First-principles data

At the r2SCAN level, N-terminated diamond (100) contacted by Sc2Pt shows an interface energy of 1.09 J/m^2. According to r2SCAN+rVV10, I-4 ZnIn2Te4(100) on Pnnm FeAs2(101) has a work of separation of 0.77 J/m^2, a closest atomic contact across the interface of 2.44 Å and an interfacial dipole of 0.26 eV.